Computed values

Task: estimate the DFT-PBEsol result for Sr$_3$In$_2$As$_4$ (C2/m, no. 12) (remark: doubtful: the gap is so narrow that the bands may be inverted).
Answer: direction-averaged hole mass m$_h$ (harmonic mean) 0.159 m0

Task: estimate the SCAN result for KNaAuAsO$_4$ (I-4, no. 82).
Answer: direction-averaged hole mass m$_h$ (harmonic mean) 2.837 m0

Q: What does rev-vdW-DF2 give for CsAg2BrCl2 (Cmcm)?
A: The direction-averaged hole mass m$_h$ (harmonic mean) is 1.459 m0.

Task: estimate the mBEEF result for ordered MoS0.5Se0.5Te (#12).
Answer: direction-averaged hole mass m$_h$ (harmonic mean) 1.256 m0

Q: What does TASK give for BeZnSnGeP4 (#82)?
A: The direction-averaged hole mass m$_h$ (harmonic mean) is 0.241 m0.

Q: What does DFT-r2SCAN give for Cu$_2$SiSeTe$_2$ (Cmc2$_1$, no. 36)?
A: The direction-averaged hole mass m$_h$ (harmonic mean) is 0.520 m0.

Q: What does HLE16 give for Cd$_4$HgS$_3$Se$_2$ (R3m, no. 160)?
A: The direction-averaged hole mass m$_h$ (harmonic mean) is 0.563 m0.

Q: What does DFT-PBEsol give for Al$_2$S$_2$Se (I4$_1$md, no. 109)?
A: The direction-averaged hole mass m$_h$ (harmonic mean) is 1.839 m0, the G$_{VRH}$ is 19.48 GPa, the Young's modulus (Voigt–Reuss–Hill average) is 47.74 GPa, the single-crystal elastic constant C11 is 69.98 GPa, the single-crystal elastic constant C12 is 10.35 GPa and the single-crystal elastic constant C13 is 13.28 GPa.

Q: What does HLE16 give for Rb2InBiBr6 (R3)?
A: The direction-averaged hole mass m$_h$ (harmonic mean) is 0.398 m0.

Task: estimate the r2SCAN+D3(BJ)-ATM result for Ba$_2$In$_2$O$_5$ (C2/m, no. 12) (remark: doubtful).
Answer: direction-averaged hole mass m$_h$ (harmonic mean) 1.536 m0

Q: What does mBEEF give for Ba$_2$Ca$_2$SbBiS (I4mm, no. 107) (remark: doubtful)?
A: The direction-averaged hole mass m$_h$ (harmonic mean) is 0.293 m0.

Task: estimate the HSE06+D3(BJ) result for HfS$_2$ (C2/m, no. 12).
Answer: direction-averaged hole mass m$_h$ (harmonic mean) 0.662 m0